* PdS [P42/mmc], Se substituting for S, 2.78% Se: ωB97X (remark: doubtful) calculated maximum gap around the Fermi energy 5.036 eV, calculated energy separation between the highest filled and lowest empty states 5.036 eV [expt.: undoped PdS (P42/m): band gap = 1.6 eV]
* double perovskite Sr₂InReO₆: PBEsol density of states within about 0.4 eV of the Fermi energy 0.360 states/eV per atom, spin polarization ratio near the Fermi energy 94.00 %, Hill shear modulus 61.89 GPa, E_Hill 164.1 GPa, maximum atom-resolved spin moment 1.035 μB, νH 0.326
* Cd₂BiAsO₆ [#36], neutral bismuth on the cadmium site (BiCd), 40-atom cell, from the pure elements: HSE06 (remark: doubtful: it includes the strain energy of another functional's geometry) ΔEf 2.16 eV
* Nb₈Ir(100) surface [#139], 14.5 Å film: r2SCAN average nearest-neighbor distance 2.764 Å, extent of the slab's atomic coordinates along the surface normal 12.84 Å, minimum distance between any two atoms 2.671 Å
* Nb8Pd [Fmmm], (001) surface, 13.7 Å film: r2SCAN density of states within about 0.2 eV of the Fermi energy 1.096 states/eV per atom
* HfSn2SiO8 [Immm], neutral Sn vacancy, 24-atom cell: LDA net spin magnetic moment per cell 3.983 μB, maximum atom-resolved spin moment 0.358 μB
* Mn3Pt2Ni5 [Pmmm], (110) surface, 8.4 Å film: r2SCAN net spin moment 1.67 μ_B/atom
* Hf₂Ni₁₂P₇ [#174], tungsten incorporated on the hafnium sublattice (WHf) (18-fold site), 1 in 4: N12 (remark: doubtful: it includes the strain energy of another functional's geometry) substitutional energy 2.97 eV
* MgAgZn₂Se₄ [#121], neutral silver on the magnesium site (AgMg), 32-atom cell: rev-vdW-DF2 density of states within about 0.4 eV of the Fermi energy 0.502 states/eV per atom
* Cr₃MoFe₂ [#38]: PBEsol (remark: doubtful: the cell and its end members may not have kept one structure) ΔH_mix relative to Cr₂Fe (Fmmm) and Mo₂Fe (Fmmm) 19.00 meV/atom
* Hf₄TiSSe₉ [#8], ultrathin sheet, 1 layer: vdW-DF3-opt1 ΔEf -1.28 eV/atom
* zinc telluride [#181], magnesium incorporated on the zinc sublattice (MgZn), 1 in 12: HSE06 calculated maximum gap around the Fermi energy 1.406 eV, calculated energy separation between the highest filled and lowest empty states 1.406 eV [expt.: undoped ZnTe (F-43m): band gap = 2.2 eV (approximate)]
* LaFeIn₅ [#123], mercury incorporated on the indium sublattice (HgIn) (12-fold site), 1 in 20: r2SCAN (remark: not the ground state) substitutional energy 0.13 eV
* Mg₃HfCo₈ [#156], neutral hafnium on the cobalt site (HfCo) (site 4 of 4), 36-atom cell, from the pure elements: r2SCAN ΔEf 1.27 eV
* CsRb4F5 [C2/m], (010) surface, 8.0 Å film: MACE-MPA-0 (machine-learned potential) surface formation energy 0.34 J m-2
* HgTeSe₂, ultrathin sheet: r2SCAN valence band maximum below the vacuum level 5.68 eV